Simulation summary

[r2SCAN] CoPd8 (I4/mmm), neutral Pd vacancy (next to 1 Co and 11 Pd), 27-atom cell, Pd-rich: formation energy E_f = 1.5 eV
[r²SCAN+SOC] trigonal TiWP2 (P-3m1), neutral antisite Ti on the W sublattice, 36-atom cell, chemical potentials of the pure elements: formation energy E_f = -1.7 eV
[rVV10] tetragonal NbV5Mo2 (I4/mmm), neutral Nb vacancy, 32-atom cell, chemical potentials of the pure elements (remark: doubtful: it includes the strain energy of another functional's geometry): formation energy E_f = 2.4 eV
[r2SCAN] orthorhombic FeSb4 (C2221), neutral N at an interstitial site, in the iron-rich limit, using a cell of 30 atoms: formation energy E_f = 1.9 eV
[rMS-RPBEl] monoclinic Ga3B5N4As4 (Cm), neutral antisite As on the B sublattice (site 1 of 5), 32-atom cell, chemical potentials of the pure elements (remark: doubtful: it includes the strain energy of another functional's geometry): formation energy E_f = 3.9 eV
[r²SCAN+rVV10] orthorhombic Fe3Co (Cmmm), neutral Co vacancy, in the cobalt-rich limit, using a cell of 32 atoms (remark: doubtful: it includes the strain energy of another functional's geometry): formation energy E_f = 2.7 eV
[SevenNet-0 (machine-learned potential)] tetragonal PdCuZn2 (P4/mmm), neutral antisite Cu on the Zn sublattice, 32-atom cell, chemical potentials of the pure elements: formation energy E_f = 0.4 eV
[PBEsol] MgYIr4 (F-43m), neutral Y-on-Ir antisite, 24-atom cell, from the pure elements: formation energy E_f = 1.0 eV